We ran DFT-PBEsol on intermetallic Ru2Co3Ni (P3m1, no. 156) and found that its calculated band gap is 0.00 eV.
When a (11-20)-oriented Pb4SnSSe4 surface (R3m, no. 160) (film 8.5 angstroms in thickness) is calculated with DFT-HSE06, the calculated band gap is 1.56 eV.
We ran HSE12s+SOC on the (110) surface of LaSc2Al3 (P4/mmm) (12.2 Å film) and found that its calculated band gap is 0.00 eV.
We ran HISS on Fr2Ni3S4 (Fmmm) and found that its calculated band gap is 2.93 eV.
We ran HISS on a thin (100)-oriented layer of intermetallic WRh2Co (~8 Å slab cut parallel to {0001} of the hexagonal parent structure, with Mo occupying the outermost Co sites) and found that its calculated band gap is 0.00 eV.
We ran DFT-PBEsol on a (110)-oriented intermetallic TaPd2Cu surface (P4/mmm, no. 123) (film 10.0 angstroms in thickness) and found that its calculated band gap is 0.00 eV.
When Ti3SiGe5 (C2) is calculated with DFT-PBEsol, the calculated band gap is 0.00 eV.
When tin zirconium titanium oxide (Sn2ZrTiO6) (I4mm, no. 107) is calculated with GW (G₀W₀@PBE), the calculated band gap is 2.12 eV.
We ran HSE12s on the (110) facet of calcium yttrium sulfide (CaYS2) (P4/mmm, no. 123) (film 11.0 angstroms in thickness) and found that its calculated band gap is 0.00 eV.
When a (11-20)-oriented intermetallic CoAu3Al6 surface (P3m1, no. 156) (film 8.5 angstroms in thickness) is calculated with DFT-HSE06, the calculated band gap is 0.00 eV.
We ran HSE06+D3(BJ) on VTeSe4 (P-1) and found that its calculated band gap is 0.00 eV.
When hafnium tantalum silicide (HfTa4Si3) (I4/mcm, no. 140) is calculated with HISS, the calculated band gap is 0.00 eV.
When a (11-20)-oriented LaYPS surface (R3m, no. 160) (film 8.1 angstroms in thickness) is calculated with DFT-PBEsol, the calculated band gap is 0.00 eV.
When tin bismuth selenide (Sn5BiSe6) (C2/m, no. 12) is calculated with vdW-DF-C09, the calculated band gap is 0.00 eV.
We ran DFT-HSE06 on the (110) surface of Ta3Nb4 (I4/mmm) (4.6 Å film) and found that its calculated band gap is 0.00 eV.
When Sb2GeO5 (Cmc21) is calculated with GW (G₀W₀@r²SCAN), the calculated band gap is 4.11 eV.
When CsKNa2SeTe (P4mm, no. 99) is calculated with DFT-HSE06, the calculated band gap is 2.91 eV.
When Ga8N2AsP3Sb2 (C2, no. 5) is calculated with HSEsol, the calculated band gap is 1.47 eV.
We ran HSE12 on a (110)-oriented double perovskite CaHe2ZrF6 surface (film 6.0 angstroms in thickness) and found that its calculated band gap is 9.42 eV.
We ran DFT-HSE06 on a (001)-oriented intermetallic Ag2CuIn4 surface (C2/m, no. 12) (film 16.2 angstroms in thickness) and found that its calculated band gap is 0.00 eV.
When the (110) surface of Mn4CoAl5 (P4/mmm) (7.8 Å film) is calculated with DFT-PBEsol, the calculated band gap is 0.00 eV.
We ran DFT-HSE06 on intermetallic Ca3PtGa3Sn2 (P-62m, no. 189) and found that its calculated band gap is 0.00 eV.
When intermetallic Sr6AgIn (Fmmm, no. 69) is calculated with DFT-r2SCAN, the calculated band gap is 0.00 eV.
We ran DFT-r2SCAN on Y2Sc8AlGaN12 (Cm, no. 8) and found that its calculated band gap is 0.57 eV.